Calculated properties

compound  space group  system  method  remark  work function [eV]
Ca3La4  I4/mmm, no. 139  (101) facet, 3.7 Å thick  r²SCAN+D3(BJ)+SOC  doubtful: the cells may differ in a second way, such as a distortion that only some of them made, so their differences needn't come from the stated change  2.9
Fe3Pt2Ni  C2/m, no. 12  (100) facet, 6.4 Å thick  r2SCAN  -  4.9
PrCu2Si2  I4/mmm, no. 139  (100) facet, 6.0 Å thick  PBEsol  -  3.9
Zr3Au3Cu2  P-62m  (10-10) surface, 5.9 Å film  r²SCAN+D3(BJ)-ATM  -  3.9
Y2GaTe  R-3m, no. 166  (10-10) facet, 9.3 Å thick  PBEsol  -  3.2
ScNi3Ga2  P63/mmc, no. 194  (10-10) facet, 3.5 Å thick  HSE06  -  4.3
PtPd3Ag2  P21/m  (001) surface, 8.4 Å film  HSE06  -  4.8
Ni2Cu  C2/c, no. 15  (001) facet, 10.1 Å thick  HSE06  doubtful  4.3
Mg2TiAu3  P4/mmm, no. 123  (110) facet, 4.5 Å thick  vdW-DF-C09  doubtful  3.8
CaCu2Si  R-3m, no. 166  (11-20) facet, 8.1 Å thick  PBEsol  -  4.0
SrMoNiP2  I-4m2, no. 119  (100) facet, 5.8 Å thick  PBEsol  -  3.9
ScZr8  -  film, in (001) orientation,, with a thickness of about 9 Å  r2SCAN  -  3.7
TaNb10  C2/m, no. 12  (110) facet, 9.6 Å thick  PBEsol  -  3.6
GeRhTe3  -  neutral Rh vacancy in a sheet, 30-atom cell  HSE06  doubtful: a missing or small moment may come from starting with too little spin, or none  5.2
PtAg3  R-3m, no. 166  (11-20) facet, 7.0 Å thick  HSE06  -  4.3
ScNiSn  F-43m, no. 216  (110) facet, 6.5 Å thick  vdW-DF-cx  -  4.0